Computed values

An O atom (bonded to 4 In at 2.09 to 2.25 Å) in a-In–Ga–Zn–O with cation ratio In:Ga:Zn = 3:2:1 (quenched sample no. 6, free of defects) was studied in r2SCAN meta-GGA (remark: such values missed their lab check; a learned potential made the glass), where its C_Q(¹⁷O) equals -1.61 MHz and its electric-field-gradient (EFG) asymmetry η equals 0.46.
Within HSE06 on r2SCAN geometries, an O atom (bonded to 1 Ga and 3 Zn; 3.04 Å from the defect) at an O vacancy (charge 0; the missing O was bonded to 1 Ga and 2 Zn; nearest metals Ga at 1.5 Å, Zn at 1.6 Å, Zn at 1.7 Å, Zn at 3.5 Å and Zn at 3.6 Å) in amorphous Ga-Zn oxide (Ga:Zn = 1:1) (remark: such values missed their lab check; a learned potential made the glass) is found to have a C_Q(¹⁷O) of -2.74 MHz.
Within HSE06 on r2SCAN geometries, an O atom (bonded to 1 In, 1 Ga and 2 Zn at 1.87 to 2.38 Å) in a-In–Ga–Zn–O with cation ratio In:Ga:Zn = 1:3:2 (quenched sample no. 6, free of defects) (remark: such values missed their lab check; a learned potential made the glass) is found to have a C_Q(¹⁷O) of 4.42 MHz.
Within r2SCAN meta-GGA, an O atom (bonded to 4 In; to 3 In without the defect; 2.70 Å from the defect) at interstitial H (charge -1; as H on metal; nearest metals In at 1.8 Å, In at 2.2 Å, In at 2.8 Å, Ga at 3.6 Å and In at 3.6 Å) in amorphous In-Ga-Zn oxide (In:Ga:Zn = 3:1:1) (remark: such values missed their lab check; a learned potential made the glass; the structure isn't a minimum in HSE06; usually not the lowest form at this charge; includes a lasting rearrangement of the glass) is found to have a C_Q(¹⁷O) of 6.02 MHz and an electric-field-gradient (EFG) asymmetry η of 0.56.
Within HSE06 on r2SCAN geometries, an O atom (bonded to 2 Ga and 1 Zn; 3.68 Å from the defect) at interstitial H (charge -1; as a hydroxyl; nearest metals Zn at 2.3 Å, Zn at 2.4 Å, Zn at 2.4 Å, Zn at 2.7 Å and Ga at 2.9 Å) in amorphous Ga-Zn oxide (Ga:Zn = 1:2) (remark: such values missed their lab check; a learned potential made the glass; it may ionize in a larger cell; metals trap two of the electrons, and in HSE06 such forms are almost never as stable as charge +1; includes a lasting rearrangement of the glass) is found to have a C_Q(¹⁷O) of 5.08 MHz.
An O atom (bonded to 2 Ga and 1 Zn at 1.83 to 1.97 Å) in non-crystalline Ga-Zn oxide of metal composition Ga:Zn = 2:1 (quenched sample no. 8, free of defects) was studied in r2SCAN meta-GGA (remark: such values missed their lab check; a learned potential made the glass), where its C_Q(¹⁷O) equals 5.43 MHz and its electric-field-gradient (EFG) asymmetry η equals 0.69.
An O atom (bonded to 3 In and 1 Zn at 2.00 to 2.36 Å) in amorphous In-Zn oxide (In:Zn = 1:3) (defect-free, quenched sample 7) was studied in HSE06 on r2SCAN geometries (remark: such values missed their lab check; a learned potential made the glass), where its C_Q(¹⁷O) equals -2.27 MHz.
An O atom (bonded to 3 Ga; 2.86 Å from the defect) at an O vacancy holding one H (charge -1; as H on metal; the missing O was bonded to 1 In and 2 Ga; nearest metals Ga at 1.7 Å, In at 1.8 Å, Ga at 2.1 Å, Ga at 3.0 Å and Ga at 3.5 Å) in amorphous In-Ga-Zn oxide (In:Ga:Zn = 2:3:1) was studied in r2SCAN meta-GGA (remark: such values missed their lab check; a learned potential made the glass; the structure isn't a minimum in HSE06; metals trap two of the electrons, and in HSE06 such forms are almost never as stable as charge +1; includes a lasting rearrangement of the glass), where its C_Q(¹⁷O) equals 5.35 MHz and its electric-field-gradient (EFG) asymmetry η equals 0.21.
Within r2SCAN meta-GGA, an O atom (bonded to 4 In; 3.21 Å from the defect) at an O vacancy holding one H (charge -1; as H on metal; the missing O was bonded to 3 In; nearest metals In at 1.8 Å, In at 2.0 Å, In at 3.0 Å, In at 3.5 Å and Zn at 3.5 Å) in non-crystalline In-Zn oxide of metal composition In:Zn = 2:1 (remark: such values missed their lab check; a learned potential made the glass; it may ionize in a larger cell; metals trap two of the electrons, and in HSE06 such forms are almost never as stable as charge +1; includes a lasting rearrangement of the glass) is found to have a C_Q(¹⁷O) of 1.25 MHz and an electric-field-gradient (EFG) asymmetry η of 0.20.
Within HSE06 on r2SCAN geometries, an O atom (bonded to 4 In; 3.57 Å from the defect) at an O vacancy (charge 0; the missing O was bonded to 3 In and 1 Zn; nearest metals In at 2.1 Å, Zn at 2.1 Å, In at 2.1 Å, In at 2.4 Å and In at 3.8 Å) in non-crystalline In-Zn oxide of metal composition In:Zn = 5:1 (remark: such values missed their lab check; a learned potential made the glass; it may ionize in a larger cell; the sign means little, as η is near 1) is found to have a C_Q(¹⁷O) of -1.06 MHz.
Within HSE06 on r2SCAN geometries, an O atom (bonded to 2 In and 2 Ga; 3.51 Å from the defect) at an O vacancy holding two H (charge +2; as one H on metal and a hydroxyl; the missing O was bonded to 1 In and 2 Ga; nearest metals Ga at 1.8 Å, Ga at 2.0 Å, In at 2.6 Å, In at 3.3 Å and In at 3.3 Å) in non-crystalline In-Ga oxide of metal composition In:Ga = 2:1 (remark: such values missed their lab check; a learned potential made the glass; includes a lasting rearrangement of the glass) is found to have a C_Q(¹⁷O) of 2.21 MHz.
Within r2SCAN meta-GGA, an O atom (bonded to 3 Ga at 1.83 to 1.93 Å) in non-crystalline In-Ga oxide of metal composition In:Ga = 1:2 (quenched sample no. 3, free of defects) (remark: such values missed their lab check; a learned potential made the glass) is found to have a C_Q(¹⁷O) of 6.40 MHz and an electric-field-gradient (EFG) asymmetry η of 0.16.
Within HSE06 on r2SCAN geometries, an O atom (bonded to 2 In, 1 Ga and 1 Zn; 3.31 Å from the defect) at an O vacancy (charge +2; the missing O was bonded to 2 Ga and 1 Zn; nearest metals Ga at 1.9 Å, Zn at 2.1 Å, Ga at 2.6 Å, Ga at 3.4 Å and Ga at 3.4 Å) in amorphous In-Ga-Zn oxide (In:Ga:Zn = 1:4:1) (remark: such values missed their lab check; a learned potential made the glass; includes a lasting rearrangement of the glass) is found to have a C_Q(¹⁷O) of 4.91 MHz.
Within LAK on r2SCAN geometries, an O atom (bonded to 2 In and 2 Ga; 2.93 Å from the defect) at interstitial H (charge -1; as a hydroxyl; nearest metals Ga at 2.6 Å, Ga at 2.7 Å, In at 2.9 Å, Ga at 3.0 Å and Ga at 3.4 Å) in glassy InGaZnO4 (remark: such values missed their lab check; a learned potential made the glass; metals trap two of the electrons, and in HSE06 such forms are almost never as stable as charge +1; includes a lasting rearrangement of the glass) is found to have a C_Q(¹⁷O) of -1.86 MHz.
Within HSE06 on r2SCAN geometries, an O atom (bonded to 3 Ga at 1.88 to 1.91 Å) (the lower in coupling of 2 such) in amorphous In-Ga oxide (In:Ga = 1:5) (defect-free, quenched sample 5) (remark: such values missed their lab check; a learned potential made the glass) is found to have a C_Q(¹⁷O) of 6.03 MHz.
An O atom (bonded to 4 Zn at 1.90 to 2.02 Å) in a-In–Ga–Zn–O with cation ratio In:Ga:Zn = 1:1:2 (quenched sample no. 8, free of defects) was studied in r2SCAN meta-GGA (remark: such values missed their lab check; a learned potential made the glass), where its C_Q(¹⁷O) equals 3.16 MHz and its electric-field-gradient (EFG) asymmetry η equals 0.65.
An O atom (bonded to 3 Ga; 2.83 Å from the defect) (the lower in coupling of 2 such) at an O vacancy holding one H (charge -1; as H on metal; the missing O was bonded to 2 Ga and 1 Zn; nearest metals Ga at 1.6 Å, Ga at 1.6 Å, Zn at 2.3 Å, Ga at 2.9 Å and Ga at 3.1 Å) in non-crystalline Ga-Zn oxide of metal composition Ga:Zn = 5:1 was studied in HSE06 on r2SCAN geometries (remark: such values missed their lab check; a learned potential made the glass; metals trap two of the electrons), where its C_Q(¹⁷O) equals 5.80 MHz.
An O atom (bonded to 3 In and 1 Zn; 3.07 Å from the defect) at an O vacancy (charge 0; the missing O was bonded to 2 In and 1 Zn; nearest metals In at 1.7 Å, In at 1.9 Å, Zn at 2.0 Å, Zn at 2.9 Å and Ga at 3.6 Å) in amorphous In-Ga-Zn oxide (In:Ga:Zn = 2:1:2) was studied in r2SCAN meta-GGA (remark: such values missed their lab check; a learned potential made the glass; the sign means little, as η is near 1), where its C_Q(¹⁷O) equals -1.99 MHz and its electric-field-gradient (EFG) asymmetry η equals 0.96.
An O atom (bonded to 3 Ga at 1.85 to 1.97 Å) in amorphous Ga2O3 (defect-free, quenched sample 5) was studied in r2SCAN meta-GGA (remark: such values missed their lab check; a learned potential made the glass), where its C_Q(¹⁷O) equals 5.06 MHz and its electric-field-gradient (EFG) asymmetry η equals 0.47.
Within r2SCAN meta-GGA, an O atom (bonded to 4 In at 2.16 to 2.20 Å) in glassy In2O3 (quenched sample no. 6, free of defects) (remark: such values missed their lab check; a learned potential made the glass) is found to have a C_Q(¹⁷O) of 1.13 MHz and an electric-field-gradient (EFG) asymmetry η of 0.53.
An O atom (bonded to 2 In and 1 Zn; 2.70 Å from the defect) at an O vacancy (charge +2; the missing O was bonded to 1 In, 1 Ga and 1 Zn; nearest metals Zn at 1.8 Å, Ga at 2.0 Å, In at 2.6 Å, In at 3.3 Å and In at 3.4 Å) in a-In–Ga–Zn–O with cation ratio In:Ga:Zn = 3:1:2 was studied in HSE06 on r2SCAN geometries (remark: such values missed their lab check; a learned potential made the glass; the structure isn't a minimum in HSE06), where its C_Q(¹⁷O) equals 5.51 MHz.
An O atom (bonded to 4 In; 2.50 Å from the defect) at interstitial H (charge -1; as H on metal; nearest metals Zn at 1.7 Å, Zn at 2.0 Å, In at 2.0 Å, In at 2.8 Å and Zn at 3.3 Å) in non-crystalline In-Zn oxide of metal composition In:Zn = 1:2 was studied in LAK on r2SCAN geometries (remark: such values missed their lab check; a learned potential made the glass; it may ionize in a larger cell; usually not the lowest form at this charge), where its C_Q(¹⁷O) equals -1.38 MHz.
An O atom (bonded to 1 In, 1 Ga and 2 Zn; 3.63 Å from the defect) at interstitial H (charge -1; as a hydroxyl; nearest metals Zn at 2.4 Å, Ga at 2.6 Å, Zn at 2.6 Å, Ga at 2.7 Å and Zn at 2.8 Å) in a-In–Ga–Zn–O with cation ratio In:Ga:Zn = 1:1:4 was studied in r2SCAN meta-GGA (remark: such values missed their lab check; a learned potential made the glass; the structure isn't a minimum in HSE06; it may ionize in a larger cell; metals trap two of the electrons, and in HSE06 such forms are almost never as stable as charge +1; includes a lasting rearrangement of the glass), where its C_Q(¹⁷O) equals 3.03 MHz and its electric-field-gradient (EFG) asymmetry η equals 0.81.
An O atom (bonded to 1 Ga and 3 Zn; 3.11 Å from the defect) at an O vacancy holding one H (charge +1; as H on metal; the missing O was bonded to 1 Ga and 3 Zn; nearest metals Zn at 1.7 Å, Zn at 2.1 Å, Zn at 2.2 Å, Ga at 3.0 Å and Zn at 3.4 Å) in non-crystalline Ga-Zn oxide of metal composition Ga:Zn = 1:5 was studied in r2SCAN meta-GGA (remark: such values missed their lab check; a learned potential made the glass), where its C_Q(¹⁷O) equals 2.20 MHz and its electric-field-gradient (EFG) asymmetry η equals 0.34.
An O atom (of a hydroxyl; neighbours In at 2.11 Å (which has 6 O), In at 2.29 Å (6 O), In at 2.38 Å (6 O); H at 0.980 Å; 0.98 Å from the defect) at interstitial H (charge +1; as a hydroxyl; nearest metals In at 2.4 Å, In at 2.6 Å, In at 2.7 Å, Ga at 2.8 Å and Ga at 2.8 Å) in a-In–Ga–Zn–O with cation ratio In:Ga:Zn = 4:1:1 was studied in LAK on r2SCAN geometries (remark: such values missed their lab check; a learned potential made the glass; includes a lasting rearrangement of the glass), where its C_Q(¹⁷O) equals -5.55 MHz and its electric-field-gradient (EFG) asymmetry η equals 0.48.
Within r2SCAN meta-GGA, an O atom (bonded to 2 In and 2 Ga; 3.36 Å from the defect) at an O vacancy (charge 0; the missing O was bonded to 3 In and 1 Ga; nearest metals In at 1.7 Å, In at 2.0 Å, In at 2.4 Å, Ga at 2.4 Å and Ga at 3.4 Å) in amorphous In-Ga oxide (In:Ga = 1:1) (remark: such values missed their lab check; a learned potential made the glass) is found to have a C_Q(¹⁷O) of -2.11 MHz and an electric-field-gradient (EFG) asymmetry η of 0.82.
An O atom (bonded to 2 Ga and 1 Zn; 3.29 Å from the defect) at interstitial H (charge -1; as H on metal; nearest metals Ga at 1.6 Å, Ga at 2.0 Å, Ga at 2.9 Å, In at 3.0 Å and Zn at 3.3 Å) in a-In–Ga–Zn–O with cation ratio In:Ga:Zn = 1:3:6 was studied in r2SCAN meta-GGA (remark: such values missed their lab check; a learned potential made the glass; usually not the lowest form at this charge), where its C_Q(¹⁷O) equals 5.55 MHz and its electric-field-gradient (EFG) asymmetry η equals 0.45.
Within HSE06 on r2SCAN geometries, an O atom (bonded to 3 In and 1 Ga; 3.75 Å from the defect) at an O vacancy (charge +2; the missing O was bonded to 1 In, 2 Ga and 1 Zn; nearest metals In at 2.2 Å, Ga at 2.3 Å, Ga at 2.3 Å, Zn at 2.4 Å and Ga at 3.2 Å) in a-In–Ga–Zn–O with cation ratio In:Ga:Zn = 1:2:1 (remark: such values missed their lab check; a learned potential made the glass; includes a lasting rearrangement of the glass; the sign means little, as η is near 1) is found to have a C_Q(¹⁷O) of 3.01 MHz.
Within HSE06 on r2SCAN geometries, an O atom (bonded to 3 In; 3.26 Å from the defect) at an O vacancy holding one H (charge +1; as H on metal; the missing O was bonded to 4 In; nearest metals In at 2.1 Å, In at 2.1 Å, In at 2.5 Å, In at 2.9 Å and Zn at 3.7 Å) in a-In–Ga–Zn–O with cation ratio In:Ga:Zn = 10:1:1 (remark: such values missed their lab check; a learned potential made the glass) is found to have a C_Q(¹⁷O) of 4.92 MHz.
Within r2SCAN meta-GGA, an O atom (bonded to 2 In and 1 Zn at 1.94 to 2.17 Å) in a-In–Ga–Zn–O with cation ratio In:Ga:Zn = 2:1:1 (quenched sample no. 8, free of defects) (remark: such values missed their lab check; a learned potential made the glass) is found to have a C_Q(¹⁷O) of 4.49 MHz and an electric-field-gradient (EFG) asymmetry η of 0.32.